| formula | symmetry | case | theory | remark | result |
|---|---|---|---|---|---|
| α-cristobalite SiO2(101) with 4.9 single silanols per nm² | - | band of the O-H stretch of weakly hydrogen-bonded OH bonded to Si (the lower in wavenumber of 2 such; one mode per cell) at the reacting site before the step O-SiMe3* + SiCl4 → O-SiCl3* + SiMe3Cl (earlier: SiMe3(NMe2) binds at O-H and loses NMe2 as HNMe2), 1.6 nm² cell | PBEsol | not checked against measurements | IR intensity per cell with the field normal to the surface 11 km/mol |
| bond-breaking step Ir(CH2CHCH2)(CO)3* → Ir(CH2CHCH)(CO)3* + H* on hydrogen-precovered iridium (211), 5.5 H nm⁻² | - | periodic surface cell of 1.82 square nanometres | optB88-vdW//rev-vdW-DF2 | the same calculation in rev-vdW-DF2 missed its lab check on clean surfaces' barriers | transition-state level on the energy profile, with the gas-phase reactant as zero -2.20 eV |
| a-In–Ga–Zn–O with cation ratio In:Ga:Zn = 2:1:3 | - | Zn atom (bonded to 4 O; 2.46 Å from the defect) at an O vacancy holding two H (charge +2; as one H on metal and a hydroxyl; the missing O was bonded to 3 In and 1 Zn; nearest metals In at 2.1 Å, In at 2.1 Å, Zn at 2.5 Å, In at 2.6 Å and Zn at 3.2 Å) | r²SCAN | not checked against measurements; a learned potential made the glass; without the cell's charged background, about 0.2 eV higher per unit of positive charge; with the core hole its sign may differ | initial-state Zn 1s core-level shift (CLS) from the mean Zn binding energy in the defect-free film 0.09 eV; initial-state contribution to the Zn 1s binding energy shift, referenced to the same atom with no defect present 0.29 eV |
| hydrogen interstitial in low-density a-InGaZnO4 with a density of 5.24 g cm⁻³ | - | - | HISS | a learned potential made the glass; not checked against measurements | standard deviation of ε(+1/-1) across sites (hydride only for q = -1) 0.19 eV |
| reaction Hf(NH2)CpCl* → HfCpCl* + NH2* on Hf/N-terminated HfN(100) | - | - | harmonic transition-state theory on r2SCAN+rVV10//rev-vdW-DF2 | the same calculation in rev-vdW-DF2 missed its lab check on barriers | log10(k1/s⁻¹), forward step, T = 200 °C 2.2; log10(k1/s⁻¹), forward step, T = 300 °C 4.1; log10(k1/s⁻¹), forward step, T = 400 °C 5.3; log10 of the reverse rate coefficient in s⁻¹ per surface site at 300 °C, for unit coverages of the reacting species 8.9 |
| single Zr adatom on clean NiSi(010) (Pnma setting with b as the shortest axis) | - | - | rev-vdW-DF2 | the same calculation in r2SCAN+rVV10 missed its lab check on metal adatoms; the adatom is metastable, as it's lower once it enters or rearranges the surface; the thin slab distorts; the surface is metastable, as it has a lower form | adsorption energy relative to the free atom (negative = bound) -7.035 eV |
| short-circuited NbN(111)/Pca2_1-Hf0.5Zr0.5O2(001)/NbN(111) heterostructure with each electrode terminated by its Nb plane | - | 8 cation planes thick, ordered alloy, rock-salt NbN strained to fit the film, abrupt single-domain model, polarization counted from cubic fluorite, polarized from bottom to top, with one O moved from the film's outermost layer into the electrode at the top interface, one per 79 Å², neutral cell | RPBE on r2SCAN+rVV10 geometries | the same calculation in r2SCAN+rVV10 missed its lab check; an electrode reconstructed; includes a change in the film far from the defect | film-to-electrode O transfer energy ΔE 2.19 eV |
| Si(110) slab with the remaining surface sites capped by H atoms | - | reaction PH2* + H* → PH* + H2(g) (elimination from an adsorbed fragment; the group's H leaves with the other site's H) at two bonded surface atoms (Ge-PH2 and Ge-H), computational cell spanning 1.25 nm^2 | transition-state theory on r2SCAN+rVV10 | not checked against measurements | common logarithm of the barrier-crossing rate coefficient in s⁻¹ at 400 °C -1.1; common logarithm of the barrier-crossing rate coefficient in s⁻¹ at 600 °C 2.5; common logarithm of the barrier-crossing rate coefficient in s⁻¹ at 800 °C 4.7; common logarithm of the barrier-crossing rate coefficient in s⁻¹ at 1000 °C 6.2 |
| beta-Si3N4 | P63/m | carbon–germanium defect pair (CSi–GeSi), net spin moment: 0 μB for charge 0, 1 μB for charge -1, metastable defect configuration for charge 0 | DD-r2SCAN + one-dimensional multiphonon theory with HSE06 coupling | from an extrapolated curve; such values missed their lab check badly, and real capture can be far faster | electron capture cross-section σn at room temperature via direct multiphonon emission, defect charge q = 0 before capture 9.3e-15 cm² |
| a-In–Ga–Zn–O with cation ratio In:Ga:Zn = 10:1:1 | - | In atom (bonded to 5 O; 3.65 Å from the defect) at an O vacancy with one H 2.6 Å away (charge -1; as H on metal; the missing O was bonded to 3 In; the metals nearest to the vacant site are In at 1.9 Å, In at 2.2 Å, In at 2.3 Å, In at 2.9 Å and Zn at 3.2 Å) | r²SCAN | not checked against measurements; a learned potential made the glass; it may ionize in a larger cell; metals trap two of the electrons, and in HSE06 such forms are almost never as stable as charge +1; without the cell's charged background, about 0.2 eV higher per unit of positive charge; with the core hole its sign may differ | initial-state In 1s core-level shift (CLS) from the mean In binding energy in the defect-free film 0.17 eV; initial-state contribution to the In 1s binding energy shift, referenced to the same atom with no defect present -0.14 eV |
| diamond-cubic Ge | Fd-3m | interstitial P, charge -1 | HSE06 | rough, as its electronic state depends on the k-points; rough, as an atom is too loosely held to be harmonic | P–Ge stretching force constant for the 2 nearest Ge neighbors 12.2 eV/Å²; spring constant for stretching between phosphorus and the 3rd to 4th closest germanium atoms 1.5 eV/Å²; k_stretch(P–Ge) for the 5th–6th nearest Ge 0.7 eV/Å² |
| cleavage of one H atom from adsorbed CH2CCHCCH2 to form CH2CCCCH2* and H* on the Sc/Si termination of ScSi(010) (axes chosen so that c < a < b) | - | - | r2SCAN+rVV10//rev-vdW-DF2 | the same calculation in rev-vdW-DF2 missed its lab check | activation energy from the adsorbed reactant 1.39 eV |
| reaction N2* → 2 N* on Al-terminated D023-ZrAl3(110) | - | - | RPBE//rev-vdW-DF2 | not checked against measurements | energy change of the surface reaction, each species adsorbed on its own -1.90 eV |
| perovskite-type CaTiO3 in which strontium replaces 1 of the calcium atoms and hafnium replaces 1 of the titanium atoms in 8 formula units | - | single stress-free SQS cell, P1, axes apc ≤ bpc ≤ cpc | r2SCAN+rVV10 | not checked against measurements; the perovskite cell's tilts and polarity may come from its cation order; includes local shifts around the defects | average polar displacement of Ti along a 0.004 Å; mean polar off-centring of titanium along the b axis 0.051 Å; average Ti polar off-centering along c 0.053 Å |
| gas-phase formation of TaH2(CH3O)3 and BH2OCH3 from TaH(CH3O)4 and BH3 via ligand exchange | - | - | PBE0-D3(BJ)//ωB97X-D3(BJ) | not checked against measurements | heat of reaction ΔH at 298 K -10.6 kJ/mol |
| amorphous Ga2O3 | - | Ga atom (bonded to 4 O; 2.40 Å from the defect) at an O vacancy holding two H (charge 0; as two H on metals; the missing O was bonded to 3 Ga; nearest metals Ga at 1.7 Å, Ga at 2.1 Å, Ga at 2.9 Å, Ga at 3.2 Å and Ga at 3.5 Å) | HSE06 on r2SCAN geometries | such values missed their lab check; a learned potential made the glass | ⁷¹Ga quadrupole coupling C_Q (eQV_zz/h) -18.3 MHz |
| cubic Y2O3 | Ia-3 | nitrogen–nitrogen defect pair (NO–NO), charge +2, spin 1, about C2 symmetry, nucleus: N with 1 N at 1.27 Å and 3 Y at 2.36 to 2.58 Å, part of the defect and with the most spin, mean of 2 alike | HSE06 | - | p-projected spin magnetization within the atom's PAW sphere 0.522 electrons |
| baddeleyite-type HfO2 | - | titanium–zirconium defect pair (TiHf–ZrHf), charge +1, spin 1/2, about C1 symmetry, nucleus: Hf with 7 O at 2.03 to 2.27 Å, 2.27 Å from the atom with the most spin | HSE06 | hardly checked against measurements for such a metal; the isotropic part lacks core polarization | isotropic hyperfine coupling constant of ¹⁷⁷Hf -12.6 MHz; ¹⁷⁷Hf dipolar HFC A_dip (A∥ = A_iso + 2A_dip) -0.61 MHz |
| amorphous Ga-Zn mixed oxide with a molar Ga-to-Zn ratio of 2:1 | - | O atom (bonded to 3 Ga; 2.88 Å from the defect) at interstitial H (charge -1; as H on metal; nearest metals Ga at 1.6 Å, Zn at 2.1 Å, Zn at 2.8 Å, Ga at 2.9 Å and Zn at 3.5 Å) | r²SCAN | such values missed their lab check; a learned potential made the glass; usually not the lowest form at this charge; includes a lasting rearrangement of the glass | C_Q(¹⁷O) 6.08 MHz; quadrupolar asymmetry 0.29 |
| hexagonal MoTe2 | - | iron interstitial defect (Fe_i) | HSE06 | a lower state may be missing; less sure for a partly filled d or f shell; this method missed its lab check | donor level (+1/0) above Ev 0.44 eV; donor level (+1/0) below Ec 0.77 eV |
| Ti-alloyed polar Pca2₁ Hf0.75Zr0.25O2 with Ti on 3.12% of cation sites | - | stress-free, one Hf23Zr8TiO64 SQS, homogeneous ferroelectric reversal along the tetragonal-mediated path | LDA | not checked against measurements | ferroelectric switching energy barrier 63.0 meV per formula unit; reaction energy of polarization switching, E_final − E_initial, without dopant rearrangement -0.6 meV per formula unit; spontaneous polarization Ps (half the switched charge along c) 57.1 μC/cm² |
| the aqueous cleavage of the Ti-N bond of TiF3-NH2 (a cluster model of the oxidised surface of a nitride of Ti) by water | - | 3 further explicit waters, in pure water, hydrolysis | DLPNO-CCSD(T)/CBS//B3LYP-D4 plus ωB97M-V/SMD solvation | this method missed its lab check; the change with temperature is unreliable; the metal has fewer neighbors than in many solids, so may react far more easily than its film; the metal may hold too few waters; ωB97M-V's barriers on metals are below measured ones | log10 of the Eyring rate constant per bond (s⁻¹) in pure water at 80 °C 5.1; log10 of the Eyring rate constant per bond (s⁻¹) in pure water at 160 °C 6.4 |
| the reaction AlCl3* + NiCl2* → AlCl4* + NiCl* on Al-terminated Ni2Al3(10-11) | - | - | harmonic transition-state theory on RPBE//rev-vdW-DF2 | - | log10 k_fwd (s⁻¹ per site, unit coverages) at 200 °C -1.9; log10 k_fwd (s⁻¹ per site, unit coverages) at 300 °C 0.6; log10 k_fwd (s⁻¹ per site, unit coverages) at 400 °C 2.3; log10 of the reverse rate coefficient in s⁻¹ per surface site at 300 °C, for unit coverages of the reacting species 6.5 |
| SiH3 at Ni-terminated Ni2Si(100) (δ phase, b < a < c axis convention) precovered by 7.6 CH3 per nm² | - | periodic surface cell of 1.05 square nanometres | RPBE//rev-vdW-DF2 | the same calculation in rev-vdW-DF2 missed its lab check on clean surfaces; the search may have missed a lower arrangement of the layer | formation energy (reference species: SiH4(g), H2(g)) 0.76 eV; ΔE_ads relative to the clean surface (positive = weaker adsorption) 2.05 eV |
| Si(100)-(2×1)-H with singly H-terminated dimer atoms | - | reaction Si-H* + Sb(OEt)3 → Si-Sb(OEt)2* + EtOH (ligand exchange on a hydrogen-ended surface), 1.18 nm² simulation cell | RPBE//r2SCAN+rVV10 | not checked against measurements; includes a rearrangement after desorption | E_des of the gaseous product -1.10 eV |
| HfC | Fm-3m | ruthenium replacing hafnium (RuHf) | r²SCAN | not checked against measurements | Ru impurity formation energy, referenced to bulk Ru and bulk Hf 4.35 eV |
| P vacancy point defect near the junction of InP(001) and In0.5Ga0.5As lattice-coherent with it in the plane | - | 5.2 Å into the InP from interface 1, at a site bonded to 4 In, Fermi level at the VBM of In0.5Ga0.5As, against black P | HISS | one site in one model; not checked against measurements | defect formation energy in charge state +3 2.72 eV; defect formation energy in charge state +2 2.82 eV; defect formation energy in charge state +1 2.61 eV; defect formation energy in charge state 0 3.51 eV; defect formation energy in charge state -1 4.26 eV |
| rhombohedral LaAlO3 | - | arsenic interstitial defect (As_i) | r²SCAN | the guest may have taken a host atom's site | shortest As–O separation, defect charge +5 1.75 Å; shortest As–Al separation, defect charge -3 2.21 Å |
| wurtzite AlN | P63mc | Ca on Al's site next to Si on Al's site, charge +1, spin 1/2, about C1 symmetry, nucleus: N with 3 Al at 1.90 to 1.94 Å and 1 Ca at 2.22 Å, with the most spin | PBEsol on HSE06 geometries | - | isotropic part of the nitrogen-14 hyperfine tensor 15.5 MHz; dipolar hyperfine coupling T of ¹⁴N (A∥ = A_iso + 2T) 25.7 MHz; ¹⁴N quadrupole coupling constant e²qQ/h 3.31 MHz; spin-up minus spin-down electron count in the atom's Voronoi cell 0.545 electrons |
| AlSb | F-43m | manganese replacing aluminum (MnAl), within the relaxation time approximation at 300 K, 1 × 10^20 defects per cm^3, each with charge -1 and 5 unpaired electrons, no scattering by free carriers | r2SCAN + T-matrix and Boltzmann transport | this method missed its lab check on dopants that give free carriers; the defect's scattering is probably a little low; leaves out scattering by the defect's spin or reorientation | phonon frequency at 50% cumulative lattice thermal conductivity 1.3 THz; phonon mean free path (MFP) at which cumulative κ reaches 50% of the total 240 nm |
| t-ZrO2:Er (P42/nmc) with 6.25% Er on the cation sublattice and 1.56% charge-compensating V_O on the O sublattice | - | in-plane cell vectors of the polar phase's (111) plane scaled by 0% biaxial strain, own orientation of lowest energy, one special quasi-random Zr30Er2O63 cell | r2SCAN+rVV10 | - | mean bond distance of Er to its bonded neighbours 2.308 Å |
| gas-phase adduct of RuF5 with HBr preceding protonolysis to RuBrF4 and HF | - | multiplicity = 4 | PBE0-D3(BJ)//ωB97X-D3(BJ) | not checked against measurements | enthalpy change from the free reactants at 298 K -74.7 kJ/mol |